Simulation summary

Ni4AlGe in Pmc21
functional: r²SCAN
bulk modulus B0: 192 GPa

RbLaBeSe3 in Cmcm
functional: r²SCAN+rVV10 shifted to the HSE06 gap
photon energy hν at the 1 per micron onset of direct absorption: 3.29 eV
theoretical onset–gap separation (E_onset − E_gap): 0.21 eV
photon energy hν at the 10 per micron onset of direct absorption: 3.78 eV
589 nm absorption coefficient due to k-conserving transitions: 0.00 per μm
ideal solar conversion efficiency of a 0.5 micron thick PV cell without phonon-assisted absorption: 2.1 %

C3H11N6O3PS2 in P-1
functional: r²SCAN+rVV10
C45: -4.0 GPa
C46: 1.0 GPa
C56: -1.3 GPa

RbK2SeF in P4/mmm
functional: r²SCAN+rVV10
formation energy relative to the convex hull: 15 meV atom⁻¹
energy of cohesion: 3.21 eV per atom
mass per unit volume: 3.17 g/cm³

Cu3Pd4O12 in Im-3
functional: r²SCAN
Cu-site Vzz: -10.7 ×10²¹ V/m²
asymmetry parameter of the electric field gradient at Cu: 0.03
Cu quadrupolar coupling magnitude: 56.7 MHz
highest-frequency Cu NQR line: 28.4 MHz
O-site Vzz: -19.2 ×10²¹ V/m²
asymmetry parameter of the electric field gradient at O: 0.24

K2U2TiTe6 in C2/m
functional: r²SCAN+rVV10
plasma energy ħω_p: 0.69 eV
Fermi velocity vF (rms): 1.52 ×10⁵ m/s
ρλ: 179 ×10⁻¹⁶ Ω m²
smallest principal plasma frequency: 0.05 eV
maximum plasma energy ħω_p: 0.84 eV
resistivity–mean free path product along the best axis: 115 ×10⁻¹⁶ Ω m²

HgCd3Br8 in R-3m
functional: r²SCAN+rVV10
theoretical minimum direct energy gap: 2.22 eV
theoretical band-gap energy (incl. SOC): 2.14 eV

YNiP in P6_3/mmc
functional: r²SCAN
intensity reflection coefficient at 450 nm: 31 %
intensity reflection coefficient at 550 nm: 37 %
intensity reflection coefficient at 633 nm: 54 %
intensity reflection coefficient at 650 nm: 55 %